First-principles data

With r²SCAN+rVV10, we obtain for Fe6 adsorbed on single-layer 1T-HfS<sub>2</sub> (remark: this method missed its lab check; reactions weren't searched for, so a lower one may exist) a ΔE (surface-bond-breaking vs lowest-energy intact configuration) of -0.78 eV.
With HSE06 on r²SCAN geometries, we obtain for an In atom (bonded to 4 O; to 5 O without the defect; 3.34 Å from the defect) at two interstitial H from a split H2 (charge 0; as one H on metal and a hydroxyl; the metals nearest to either H are In at 1.7 Å, In at 2.7 Å, In at 2.8 Å, In at 2.9 Å and In at 3.2 Å) in a-In<sub>2</sub>O<sub>3</sub> (remark: such values missed their lab check, which had only other elements; a learned potential made the glass; includes a lasting rearrangement of the glass) a ¹¹⁵In NMR quadrupolar coupling parameter C_Q of 313 MHz.
With r²SCAN on HSE06 geometries, we obtain for the Mg–B complex (Mg<sub>B</sub>–B<sub>N</sub>) in h-boron nitride (at the measured lattice, charge 0, spin 1/2, about C1 symmetry, nucleus: N with 3 B at 1.45 to 1.47 Å, 2.52 Å from the atom with the most spin) (remark: the sign means little, as η is near 1) a C<sub>Q</sub>(¹⁴N) of 0.27 MHz.
Calculations on the reaction O-Zr(C5H5)(NMe2)(OH)* + H2O → O-Zr(C5H5)(OH)2* + HNMe2 (co-reactant's ligand exchange; following O-H* + ZrCp(NMe2)3 → O-Zr(C5H5)(NMe2)2* + HNMe2 and then O-Zr(C5H5)(NMe2)2* + H2O → O-Zr(C5H5)(NMe2)(OH)* + HNMe2; the grafted Zr is bonded to one O of the surface) on OH-terminated α-cristobalite SiO<sub>2</sub>(101) with 4.9 OH nm⁻² as single silanols (periodic cell with a 1.63 nm² cross section) with transition-state theory on RPBE//r²SCAN+rVV10 (remark: r2SCAN+rVV10 missed its lab check on barriers; this method's largest rise lies between other states) yield a log10 of the reaction rate per free site (s⁻¹) from the gas phase at 1 Torr and 400 °C of 2.5 and a log10(k/s⁻¹) from the adsorbed state at 100 °C of 11.3.
Calculations on S bound to the Al vacancy in purple gold [No. 225] (S with 4 Au and 6 Al neighbors, incl. vacancy formation, μ_S from H<sub>2</sub>S with H<sub>2</sub> released, μ_Al from pure Al) with r²SCAN+rVV10 on rescaled r²SCAN geometries (remark: not checked against measurements) yield a solution energy without ZPE correction of 1.66 eV and a solution energy E<sub>sol</sub> with r²SCAN ZPE of 1.55 eV.
With r²SCAN + defect scattering theory, we obtain for an additional atom of hafnium in intermetallic Al<sub>3</sub>Hf [No. 139] (on the Al sublattice, displacing the host Al, D0_22 type) (remark: not checked against measurements; less reliable, as a host atom has left its site) an average residual resistivity per at.% over crystal directions, dilute limit of 18.9 μΩ cm per at.%, a Δρ<sub>0</sub>,a/c in the dilute limit of 18.9 μΩ cm per at.% and a specific residual resistivity along the c axis (dilute limit) of 18.8 μΩ cm per at.%.
Calculations on a surface Hf atom (bonded to 6 O, and to C of the adsorbate; 1.4 Å below the adsorbate-free surface's top heavy atom) beside intact adsorbed Pt(MeCp)Me3 on bare m-HfO<sub>2</sub>(-111) surface (adsorption density 0.76 nm⁻²) with HSE06 ΔSCF on r²SCAN+rVV10 geometries (remark: its lab check passed, but had no case like this; its calibration, in a metal, may not carry over; less sure for a transition metal in a compound) yield a BE(Hf 4f7/2) relative to E<sub>vac</sub> of the surface prior to adsorption (single-line experimental calibration) of 21.66 eV.
With r2SCAN, we obtain for a substitutional Si impurity at the Sn site (Si<sub>Sn</sub>) in rutile stannic oxide [No. 136] (charge 0, D2h symmetry, atom: the defect's Si, with 6 O as neighbours) a maximum eigenvalue of the atom's 3×3 on-site Hessian block (all other atoms frozen) of 22.5 eV/Å², an on-site IFC (intermediate axis, other atoms fixed) of 17.7 eV/Å² and a smallest eigenvalue of the on-site force-constant matrix with all other atoms held fixed of 14.0 eV/Å².